{"formula": "gallium nitride (GaN)", "case": "Li–S complex (Li_Ga–S_N), spin state with total moment 1 μB for defect charge 0 and 0 μB for defect charge -1", "xc": "HSE06", "transition level ε(0/-) measured from the VBM [eV]": 0.79, "transition level ε(0/-) measured down from the CBM [eV]": 2.42}
{"formula": "reaction W(CH3)6(g) + (CH3)2NNH2(g) → W(s) + CH3NCH2(g) + HCN(g) + 5 CH4(g)", "xc": "optB88-vdW//rev-vdW-DF2", "remark": "this method missed its lab check, putting depositions too far uphill", "reaction energy without zero-point or thermal corrections [eV]": -4.23, "Gibbs free energy of reaction at 200 °C and 1 bar partial pressure of each gas [eV]": -7.73, "Gibbs free energy of reaction at 300 °C and 1 bar partial pressure of each gas [eV]": -8.40, "Gibbs free energy of reaction at 400 °C and 1 bar partial pressure of each gas [eV]": -9.06}